SbF₂(OH)₃²⁻ ion in water solution, roughly square pyramidal, singlet by ωB97M-V/SMD//B3LYP-D4 with no outer waters → lowest Sb–F bond order (Wiberg) 0.22, WBI_max(Sb–F) 0.24, smallest Wiberg bond order among the Sb–OH bonds 0.54, Sb–OH Wiberg bond order (highest value) 0.63
SbF₅²⁻ ion in water solution, distorted square pyramidal, S = 0 by ωB97M-V/SMD//B3LYP-D4 with no outer waters → lowest Sb–F bond order (Wiberg) 0.38, WBI_max(Sb–F) 0.49
[SbF₅(H₂O)] in aqueous solution, geometry: octahedral, multiplicity: 1 by ωB97M-V/SMD//B3LYP-D4 with no outer waters → lowest Sb–F bond order (Wiberg) 0.55, WBI_max(Sb–F) 0.56, Sb–O(water) Wiberg bond order 0.40